Simulation summary

1. monoclinic HfO2 (P21/c), Tc on Hf's site, charge +2, spin 1/2, about C1 symmetry, nucleus: O with 1 Tc at 1.99 Å and 3 Hf at 2.21 to 2.33 Å, 1.99 Å from the atom with the most spin: HSE06 a_iso(¹⁷O) -0.95 MHz, A_dip(¹⁷O) (A∥ = A_iso + 2A_dip) -6.35 MHz, ¹⁷O quadrupole coupling constant -5.10 MHz, EFG asymmetry (V_xx − V_yy)/V_zz 0.51, Voronoi atomic spin population ρ 0.021 electrons, PAW-sphere p spin population of the atom 0.008 electrons
2. monoclinic ZrO2 (P21/c), Ge on Zr's site next to Ge on Zr's site, charge +1, spin 1/2, about Ci symmetry, nucleus: O with 1 Ge at 1.85 Å and 2 Zr at 2.26 to 2.73 Å, with the most spin, mean of 2 alike: DD-PBE0 on HSE06 geometries a_iso(¹⁷O) -87.2 MHz, A_dip(¹⁷O) (A∥ = A_iso + 2A_dip) -77.6 MHz, ¹⁷O quadrupole coupling constant 7.29 MHz, Voronoi atomic spin population ρ 0.482 electrons
3. α-Al2O3 (#167), Zn_{Al}–C_{Al} center, charge +2, spin 1, about C1 symmetry, nucleus: O with 3 Al at 1.79 to 1.88 Å, 2.51 Å from the atom with the most spin: HSE06 a_iso(¹⁷O) -8.72 MHz, A_dip(¹⁷O) (A∥ = A_iso + 2A_dip) -5.24 MHz, ¹⁷O quadrupole coupling constant 3.80 MHz, EFG asymmetry (V_xx − V_yy)/V_zz 0.21, Voronoi atomic spin population ρ 0.068 electrons, local s-channel spin population (PAW-sphere projection) 0.003 electrons